Computed values

With DFT-r2SCAN, we obtain for Ni2CuAuN (P4/mmm, tetragonal) an enthalpy of formation of -0.02 eV atom⁻¹.
With DFT-r2SCAN, we obtain for Ca2Pt4AgGe3 (P-4m2) an enthalpy of formation of -0.74 eV atom⁻¹.
With DFT-r2SCAN, we obtain for ZrAgAuIn (F-43m, cubic) an enthalpy of formation of -0.35 eV atom⁻¹.
Calculations on CaNiRuB2 (I-4m2) with DFT-r2SCAN yield an enthalpy of formation of -0.46 eV atom⁻¹.
With DFT-r2SCAN, we obtain for TiNb3C4 (Cmmm, orthorhombic) an enthalpy of formation of -0.74 eV atom⁻¹.
With DFT-r2SCAN, we obtain for Ca2AuGa2 (C2/m, monoclinic) an enthalpy of formation of -0.66 eV atom⁻¹.
With DFT-r2SCAN, we obtain for ScMn2Al5 (I4/mmm, tetragonal) an enthalpy of formation of -0.39 eV atom⁻¹.
Calculations on V3RuRh2 (Cmmm, orthorhombic) with DFT-r2SCAN yield an enthalpy of formation of -0.33 eV atom⁻¹.
Calculations on Y3Sc2Sb3 (P6_3/mcm, hexagonal) with r²SCAN+rVV10 yield an enthalpy of formation of -1.09 eV atom⁻¹.
Calculations on NbMnCo2 (P4/mmm, tetragonal) with DFT-r2SCAN yield an enthalpy of formation of -0.16 eV atom⁻¹.
Calculations on CaGa2Br4 (C2/m, monoclinic) with r²SCAN+rVV10 yield an enthalpy of formation of -1.24 eV atom⁻¹.
Calculations on Sc2WC2 (C2/c, monoclinic) with DFT-r2SCAN yield an enthalpy of formation of -0.57 eV atom⁻¹.
Calculations on CuCr4S8 (F-43m, cubic) with DFT-r2SCAN yield an enthalpy of formation of -0.83 eV atom⁻¹.
Calculations on PuP2O7 (Pa-3, cubic) with r²SCAN+U yield an enthalpy of formation of -2.80 eV atom⁻¹.
With DFT-r2SCAN, we obtain for HfFeCoGa (F-43m, cubic) an enthalpy of formation of -0.27 eV atom⁻¹.
With DFT-r2SCAN, we obtain for Sr2Ni2In (Immm) an enthalpy of formation of -0.14 eV atom⁻¹.
Calculations on HgCd2PuO6 (P1) with r²SCAN+U yield an enthalpy of formation of -1.62 eV atom⁻¹.
Calculations on Ca2Pt2Al3 (C2/m) with DFT-r2SCAN yield an enthalpy of formation of -0.97 eV atom⁻¹.
With r²SCAN+rVV10, we obtain for CdSb2Se4 (C2/m, monoclinic) an enthalpy of formation of -0.39 eV atom⁻¹.
With DFT-r2SCAN, we obtain for Sc2CoPtC (P4/mmm, tetragonal) an enthalpy of formation of -0.73 eV atom⁻¹.
With r²SCAN+rVV10, we obtain for cubic CsHgCl3 (Pm-3m) an enthalpy of formation of -1.50 eV atom⁻¹.
Calculations on MoFe2 (Fd-3m) with DFT-r2SCAN yield an enthalpy of formation of 0.15 eV atom⁻¹.
With r²SCAN+rVV10, we obtain for Sr2Pd3InSb4 (P-4m2, tetragonal) an enthalpy of formation of -0.73 eV atom⁻¹.
With DFT-r2SCAN, we obtain for V2CoNi5 (Pbam, orthorhombic) an enthalpy of formation of -0.15 eV atom⁻¹.
With DFT-r2SCAN, we obtain for V4NiGaC2 (P-6m2) an enthalpy of formation of -0.47 eV atom⁻¹.
Calculations on ScHfRh4Si2 (Amm2) with DFT-r2SCAN yield an enthalpy of formation of -1.03 eV atom⁻¹.
Calculations on RbOsIrP2 (I-4m2, tetragonal) with DFT-r2SCAN yield an enthalpy of formation of -0.66 eV atom⁻¹.
Calculations on Fr2AuCl5 (I4mm) with r²SCAN+rVV10 yield an enthalpy of formation of -1.43 eV atom⁻¹.
Calculations on KGaSn2F8 (P-1, triclinic) with DFT-r2SCAN yield an enthalpy of formation of -2.70 eV atom⁻¹.
With DFT-r2SCAN, we obtain for Mn9S8 (Fm-3m, cubic) an enthalpy of formation of -0.92 eV atom⁻¹.
With DFT-r2SCAN, we obtain for CaBi2O4 (Cm, monoclinic) an enthalpy of formation of -1.76 eV atom⁻¹.
Calculations on ScHf5 (P-62m, hexagonal) with DFT-r2SCAN yield an enthalpy of formation of -0.01 eV atom⁻¹.